Simulation summary

Formula & Space group & System & Functional & Remark & Result \\
\hline
delta-titanium dihydride & No. 225 & - & BLYP & - & density of states within about 0.2 eV of the Fermi energy 0.589 states/eV per atom; avg. Fermi velocity v$_{F}$ 1.890 10⁵ m/s \\
MoGeSi & No. 107 & (110) surface, 11.6-Å-thick slab & PBEsol+SOC & - & density of states within about 0.2 eV of the Fermi energy 0.542 states/eV per atom \\
RhCo$_{2}$ & No. 71 & (010) surface, 9.0-Å-thick slab & PBEsol & - & density of states within about 0.2 eV of the Fermi energy 1.477 states/eV per atom; spin polarization near the Fermi level -54.78 %; maximum local spin moment 1.962 μB \\
CuRu$_{3}$ & No. 221 & (111) surface, 6.5-Å-thick slab & PBE & - & density of states within about 0.2 eV of the Fermi energy 1.360 states/eV per atom; spin polarization near the Fermi level 6.88 %; maximum local spin moment 0.528 μB \\
Ta$_{2}$NbN$_{3}$ & No. 190 & (10-10) surface, 9.0-Å-thick slab & PBEsol & - & density of states within about 0.2 eV of the Fermi energy 0.522 states/eV per atom \\
MgHg$_{2}$ & - & (001)-oriented film, film thickness ~14 Å, plane indexed on the ordered lattice & vdW-DF-C09 & - & density of states within about 0.2 eV of the Fermi energy 0.365 states/eV per atom \\
Fe2As & P4/nmm & (001) surface, 5.8 Å film & r²SCAN & - & density of states within about 0.2 eV of the Fermi energy 0.872 states/eV per atom; spin polarization near the Fermi level -44.14 %; maximum local spin moment 2.734 μB \\
titanium(II) selenide & - & (100)-oriented film, about 10 Å thick, with boron in place of the outermost selenium & PBE & - & density of states within about 0.2 eV of the Fermi energy 0.689 states/eV per atom; spin polarization near the Fermi level -18.16 %; maximum local spin moment 0.222 μB \\
CsCd$_{4}$As$_{3}$ & No. 166 & (11-20) surface, 6.7-Å-thick slab & PBEsol & - & density of states within about 0.2 eV of the Fermi energy 0.160 states/eV per atom \\
LaPd$_{2}$Sb$_{2}$ & No. 129 & - & rev-vdW-DF2 & - & density of states within about 0.2 eV of the Fermi energy 0.356 states/eV per atom \\
CsMn$_{2}$P$_{2}$ & No. 139 & (101) surface, 7.3-Å-thick slab & LDA & - & density of states within about 0.2 eV of the Fermi energy 0.529 states/eV per atom; spin polarization near the Fermi level -47.94 %; maximum local spin moment 2.988 μB \\
α-hafnium metal & - & - & LDA & - & density of states within about 0.2 eV of the Fermi energy 0.862 states/eV per atom \\
V$_{3}$Si$_{4}$As$_{2}$ & No. 21 & - & PBEsol & - & density of states within about 0.2 eV of the Fermi energy 0.395 states/eV per atom \\
CaF2-type nickel disilicide & - & - & LDA (VWN) & - & density of states within about 0.2 eV of the Fermi energy 0.303 states/eV per atom; avg. Fermi velocity v$_{F}$ 6.996 10⁵ m/s \\
TiTa2Si6 & C222 & (001) surface, 6.6 Å film & PBEsol & - & density of states within about 0.2 eV of the Fermi energy 0.953 states/eV per atom \\
L10 NiZn & P4/mmm & - & PBE+D2 & - & density of states within about 0.2 eV of the Fermi energy 0.310 states/eV per atom; avg. Fermi velocity v$_{F}$ 7.279 10⁵ m/s \\
β′-MgAg & - & - & LDA & - & density of states within about 0.2 eV of the Fermi energy 0.280 states/eV per atom; avg. Fermi velocity v$_{F}$ 12.74 10⁵ m/s \\
PtNiSi2 & Pmc21 & (010) surface, 5.8 Å film & PBEsol & - & density of states within about 0.2 eV of the Fermi energy 0.639 states/eV per atom \\
Mo$_{2}$CSi & No. 31 & (100) surface, 7.5-Å-thick slab & LDA & - & density of states within about 0.2 eV of the Fermi energy 0.766 states/eV per atom \\
hcp ruthenium metal & No. 194 & (0001) surface, 8.6-Å-thick slab & r²SCAN & - & density of states within about 0.2 eV of the Fermi energy 1.174 states/eV per atom \\
HfTi2N3 & Immm & (001) surface, 4.6 Å film & PBE & - & density of states within about 0.2 eV of the Fermi energy 0.499 states/eV per atom \\
YRe$_{2}$ & No. 194 & (10-10) surface, 14.1-Å-thick slab & PBE & - & density of states within about 0.2 eV of the Fermi energy 0.757 states/eV per atom \\
tantalum mononitride & - & (10-10)-oriented film, about 8 Å thick, with vanadium in place of the outermost tantalum & r²SCAN & - & density of states within about 0.2 eV of the Fermi energy 0.360 states/eV per atom; spin polarization near the Fermi level 71.65 %; maximum local spin moment 1.717 μB \\
TaSn$_{2}$S$_{3}$Se$_{3}$ & No. 8 & isolated sheet, layer count 2 & r2SCAN+D3(BJ)+SOC & - & density of states within about 0.2 eV of the Fermi energy 0.195 states/eV per atom \\
Au$_{3}$AgIn & No. 156 & (11-20) surface, 9.2-Å-thick slab & r²SCAN & - & density of states within about 0.2 eV of the Fermi energy 0.332 states/eV per atom \\
AlB2-type tantalum diboride & - & (11-20) surface, 9.3-Å-thick slab & rev-vdW-DF2 & - & density of states within about 0.2 eV of the Fermi energy 0.282 states/eV per atom \\
L12 AuAg3 & Pm-3m & (111) surface, 9.4 Å film & LDA (VWN) & doubtful & density of states within about 0.2 eV of the Fermi energy 0.214 states/eV per atom \\
FeB4 & Pnnm & (010) surface, 7.9 Å film & LDA & doubtful & density of states within about 0.2 eV of the Fermi energy 0.363 states/eV per atom \\
MnFePBr & Pmm2 & sheet, 2 layers & LDA & - & density of states within about 0.2 eV of the Fermi energy 0.740 states/eV per atom; spin polarization near the Fermi level 32.64 %; maximum local spin moment 2.621 μB \\
MoPt & - & (100)-oriented film, ~11 Å slab cut parallel to {0001} of the hexagonal parent structure, with Re occupying the outermost Mo sites & BLYP & - & density of states within about 0.2 eV of the Fermi energy 0.895 states/eV per atom \\
ScAg$_{2}$ & - & (001)-oriented film, approximately 14 Å thick & PW91 & - & density of states within about 0.2 eV of the Fermi energy 0.731 states/eV per atom \\
L12 Zr$_{3}$Al & - & (111) surface, 5.1-Å-thick slab & PBE & - & density of states within about 0.2 eV of the Fermi energy 2.008 states/eV per atom \\